First-principles data

r2SCAN ΔSCF predicts that an O atom (neighbours Ga at 1.81 Å (which has 4 O), Zn at 1.98 Å (4 O), In at 2.14 Å (5 O); 3.23 Å from the defect) at an O vacancy holding one H (charge -1; as H on metal; the missing O was bonded to 2 In and 1 Ga; nearest metals Ga at 1.6 Å, In at 2.3 Å, Ga at 3.3 Å, In at 3.6 Å and In at 3.7 Å) in low-density amorphous InGaZnO4 (4.75 g/cm³) (remark: not checked against measurements; a learned potential made the glass; metals trap two of the electrons, and in HSE06 such forms are almost never as stable as charge +1; without the cell's charged background, about 0.2 eV higher per unit of positive charge) has a XPS chemical shift ΔEb of the O 1s level relative to its mean in the defect-free film of -0.48 eV.

HSE06 ΔSCF on r2SCAN geometries predicts that an O atom (neighbours Zn at 1.86 Å (which has 4 O), Zn at 1.86 Å (5 O), In at 2.07 Å (6 O); 2.75 Å from the defect) at interstitial H (charge -1; as H on metal; nearest metals Zn at 1.6 Å, In at 1.9 Å, In at 3.0 Å, Zn at 3.3 Å and Zn at 3.3 Å) in a-In–Ga–Zn–O with cation ratio In:Ga:Zn = 2:2:1 (remark: not checked against measurements; a learned potential made the glass; usually not the lowest form at this charge; includes a lasting rearrangement of the glass; without the cell's charged background, about 0.2 eV higher per unit of positive charge) has a XPS chemical shift ΔEb of the O 1s level relative to its mean in the defect-free film of -0.92 eV.